Calculated properties

We ran OFR2 on neutral antisite Cu on the Nb sublattice in cubic NbPdCu4 (F-43m) (24-atom cell) and found that its density of states N(E) averaged over approximately EF ± 0.4 eV is 0.499 states/eV per atom.
We ran DFT-HSE06 on a neutral Hf vacancy in HfZr3N (Pm-3m) (40-atom cell) and found that its density of states N(E) averaged over approximately EF ± 0.4 eV is 0.636 states/eV per atom.
When trigonal Sr3ZrAl2O9 (P-3m1) is calculated with r²SCAN+rVV10, the density of states N(E) averaged over approximately EF ± 0.4 eV is 0.541 states/eV per atom.
When hexagonal Pt2Sn3 (P6_3/mmc) is calculated with r²SCAN+SOC, the density of states N(E) averaged over approximately EF ± 0.4 eV is 0.307 states/eV per atom.